## Mn2STe [P3m1]
HSEsol results
remark: not the ground state
magnetization M: 2.50 μ_B/atom

## BaSr2Ta3O9 [Cmmm]
TPSS results
density of states within about 0.4 eV of the Fermi energy: 0.232 states/eV per atom

## MoRu4 [P-6m2], +2% biaxial strain in the (0001) plane, other dimensions held
PBEsol results
density of states within about 0.2 eV of the Fermi energy: 0.977 states/eV per atom
E_strain: 24.25 meV atom⁻¹
average in-plane normal stress (+ tensile, − compressive): 13.71 GPa

## Cd2HgSe3 (cadmium mercury selenide) [No. 44]
WC results
bulk modulus K: 58 GPa

## HfTa2NbN4 (hafnium tantalum niobium nitride) [No. 187], ordered P-6m2 structure with 40% unlike-atom pairs
r2SCAN results
density of states within about 0.4 eV of the Fermi energy: 0.220 states/eV per atom

## HfTa2ZrSi4 (hafnium tantalum zirconium silicide) [No. 25]
rev-vdW-DF2 results
density of states within about 0.2 eV of the Fermi energy: 0.463 states/eV per atom

## Mo2SeTe3 [No. 156], biaxial ε_∥ = +2.4%, (0001) plane
rev-vdW-DF2 results
atomic volume: 24.9 A^3/atom

## Na3Cl2I [No. 164], biaxial ε_∥ = +0.8%, (0001) plane
PBE results
remark: without LO-TO splitting
top zone-centre optical mode: 205 cm^-1

## Sc3LuN (scandium lutetium nitride) [No. 221]
PBE results
E_f: -0.56 eV per atom

## NaCl-type gadolinium monophosphide
SevenNet-0 (machine-learned potential) results
E_f: -1.63 eV per atom

## PbSi5C5Sn [No. 6]
SevenNet-l3i5 (machine-learned potential) results
remark: without LO-TO splitting
top zone-centre optical mode: 934 cm^-1

## alpha-trisilicon tetranitride, +2.4% (0001) biaxial strain, out-of-plane dimension fixed
PBE results
average nearest-neighbor distance: 1.763 Å
d_min(Si–first shell): 1.755 Å
longest Si bond length in the first coordination shell: 1.785 Å

## LaBi2FeO6 (lanthanum bismuth iron oxide) [No. 146], at 15 GPa
PBE0 results
maximum spin magnetic moment on a single atom: 4.166 μ_B

## SnSiO4 [No. 4], uniaxially strained by +2.4% along [100]
AM05 results
harmonic mean of the directional hole effective masses: 4.454 m_e

## PbSiGe2 [No. 25], uniaxially strained by +0.8% along [100]
PBE+SOC results
density of states within about 0.2 eV of the Fermi energy: 0.080 states/eV per atom

## Ta2NbC3 (tantalum niobium carbide) [No. 187], uniaxially strained by -2% along [0001]
r²SCAN+rVV10 results
density of states within about 0.4 eV of the Fermi energy: 0.401 states/eV per atom